Calculated properties

clean m-HfO2(001), F atom (bonded to Mo, and to Hf of the surface; one of 2 alike) of intact adsorbed MoF6, coverage 0.95 per nm²
functional: PBEsol ΔSCF on r2SCAN+rVV10 geometries
remark: not checked against measurements; the surface is metastable, as it has a lower form; partly dissociated, with a bond stretched by over 18%; at best metastable, as a reacted form is lower; a bond of the surface opens
EB(F 1s) − EB(F 1s, F bonded to Mo in MoF6 gas): -2.19 eV

Ni3Si (space group Pm-3m), Cr migration by the interstitial mechanism
functional: r2SCAN
net Bader charge of the Cr atom in the transition state: 0.45 e
m_Cr at the TS: 1.76 μB
saddle-point relaxation volume: 22.4 Å^3
nearest chromium-nickel distance at the transition state: 2.09 Å
nearest chromium-silicon distance at the transition state: 2.25 Å

Ge(001) with an overlayer of GeO2, Ge atom (bonded to 4 O at 1.73 to 1.75 Å; 1.5 Å into the amorphous GeO2 from the interface) in a stack
functional: HSE06 ΔSCF
remark: atoms' shifts narrowly missed their lab check; one small model of the interface; includes this model's interface dipole
ΔBE(Ge 2p) vs. the mean in the Ge interior: 2.07 eV

the reaction Si3H8* → SiH3SiH2SiH2* + H* on Si-terminated tetragonal MoSi2(112) precovered with 4.0 PF3 per nm², 1.24 nm² cell
functional: rev-vdW-DF2
remark: this method missed its lab check on clean surfaces' barriers; the surface itself rearranges; the layer rearranges into a lower form than its reference; an adsorbed state may be short-lived; the layer has a lower arrangement that the search missed; counts from the reactant's rearranged layer; the top may be too high, as its layer is in a higher form than the reactant's; the search may have missed a lower arrangement of the layer
barrier height from the adsorbed reactant to the transition state: 0.42 eV

argutite (germanium dioxide), Tc replacing Ge (Tc_Ge), charge +1, spin 1, about C2h symmetry, nucleus: Tc with 6 O at 1.91 to 1.94 Å, part of the defect and with the most spin
functional: DD-PBE0 on HSE06 geometries
remark: not checked against measurements; the ground state is unsure
eQV_zz/h for the technetium-99 nucleus: 57.1 MHz

hydroxylated m-ZrO2(001) surface at a bridging OH coverage of 7.5 nm⁻², band of the antisymmetric C-H stretch of CH3 bonded to Si (6 modes per cell) at the reacting site after the step O-H* + SiMe3(NMe2) → O-SiMe3* + HNMe2, 1.1 nm² cell
functional: rev-vdW-DF2
remark: such values missed their lab check in r2SCAN+rVV10; the product may have lower forms
harmonic vibrational frequency (intensity-weighted average): 3006 cm-1

α-quartz silica, Sn replacing Si next to Na at an interstitial site (Sn_Si–Na_i), charge +1, atom: O with 1 Si at 1.63 Å, 1 Sn at 1.94 Å and 1 Na at 2.36 Å, 1.9 Å from the defect
functional: PBEsol ΔSCF on r2SCAN geometries
remark: such values missed their lab check
ΔEB(O 1s) relative to the perfect crystal: 0.60 eV

zinc-blende SiGe (space group No. 216), P replacing Si next to F at an interstitial site (P_Si–F_i), an ordered alloy, charge 0, Cs symmetry, local vibrational mode: the 3rd highest of 7, in a phonon gap
functional: PBEsol at r2SCAN's lattice
remark: its lab check passed, but had no case like this
harmonic vibrational frequency (64-site supercell, single k-point): 321 cm-1

Si (silicon), Pt on a lattice site next to Li at an interstitial site (Pt_Si–Li_i), charge +1, atom: Si with 1 Pt at 2.36 Å, 3 Si at 2.38 Å and 1 Li at 2.68 Å, 2.4 Å from the defect
functional: PBEsol ΔSCF on r2SCAN geometries
remark: such values missed their lab check; the ground state's spin is unsure; one k-point can split like atoms by about 0.3 eV; the frozen core may make Si's shifts 10 to 20% too large; less sure, as charge may have moved towards the hole
ΔEB(Si 2p) relative to the perfect crystal: 0.37 eV

Mg1 Se2 Zn1 (space group No. 115), Au replacing Zn (Au_Zn), an ordered alloy
functional: HSE06
d_min(Au–Se), q = +1: 2.51 Å
off-center distance of the Au dopant, charge state +1: 0.17 Å
d_min(Au–Se), q = -1: 2.50 Å
off-center distance of the Au dopant, charge state -1: 0.48 Å

pristine (001) facet of C54-type TiSi2, surface Si atom (bonded to Si and 4 Ti, and to Ti of the adsorbate; 0.1 Å below the adsorbate-free surface's top heavy atom; one of 2 alike) beside intact adsorbed TiF4, coverage 0.64 per nm²
functional: r2SCAN on r2SCAN+rVV10 geometries
remark: the thin slab distorts; the surface is metastable, as it has a lower form
ground-state QTAIM charge of Si: -0.68 e
Bader charge on Si in the core-hole state, including the charge of the hole: -1.14 e

amorphous indium zinc oxide (In:Zn = 2:1 in atomic ratio) with interstitial fluorine, mean over sites
functional: HISS + transition-state theory with r2SCAN prefactors
remark: a learned potential made the glass; not checked against measurements; a lower hop is often missed; one hop doesn't show how mobile it is
log10 of the lowest-barrier hop rate per second, charge -1, F moving to another site, at 100 °C: -1.4
log10 of the lowest-barrier hop rate per second, charge -1, F moving to another site, at 250 °C: 2.7
log10 of the lowest-barrier hop rate per second, charge -1, F moving to another site, at 400 °C: 5.0

surface reaction SiHCl3* → SiHCl2* + Cl* on silicon-terminated CoSi2(111) precovered with 6.3 CH2CHCH2/nm², 1.12 nm² cell
functional: rev-vdW-DF2
remark: this method missed its lab check on clean surfaces' barriers; the surface itself rearranges; the search may have missed a lower arrangement of the layer; the barrier may be too low, as DFT didn't follow the whole path
barrier height from the adsorbed reactant to the transition state: 3.49 eV
apparent activation barrier, referenced to the gas-phase reactant: 3.06 eV

β-silicon nitride (space group No. 176), Na at an interstitial site (Na_i), charge +1, no free-carrier scattering, 1e20 defects/cm³
functional: r2SCAN + T-matrix and Boltzmann transport
remark: this method missed its lab check on dopants that give free carriers; the defect's scattering is probably a little low; this method makes the pure crystal's conductivity far too high; rough, as an atom is too loosely held to be harmonic
average phonon-defect scattering rate at 2 THz: 0.91 ns⁻¹
average phonon-defect scattering rate at 3 THz: 13 ns⁻¹
average phonon-defect scattering rate at 4 THz: 9.3 ns⁻¹
average phonon-defect scattering rate at 6 THz: 29 ns⁻¹
average phonon-defect scattering rate at 8 THz: 81 ns⁻¹
average phonon-defect scattering rate at 12 THz: 37 ns⁻¹

GaN (gallium nitride), In replacing Ga next to Mg replacing Ga (In_Ga–Mg_Ga), charge -1, atom: N with 2 Ga at 1.89 Å, 1 Mg at 2.02 Å and 1 In at 2.08 Å, 2.0 Å from the defect
functional: PBEsol ΔSCF on r2SCAN geometries
remark: such values missed their lab check
ΔEB(N 1s) relative to the perfect crystal: -1.17 eV

CdTe (cadmium telluride), Cr replacing Cd (Cr_Cd), net spin 3 μB at charge +1 and 4 μB at charge 0
functional: DD-r2SCAN + one-dimensional multiphonon theory with HSE06 coupling
remark: from an extrapolated curve; near or past the s-wave limit, so it only shows fast capture; such values missed their lab check badly, and real capture can be far faster
hole-capture cross section of the 0 charge state at room temperature, direct multiphonon process: 6.8e-14 cm²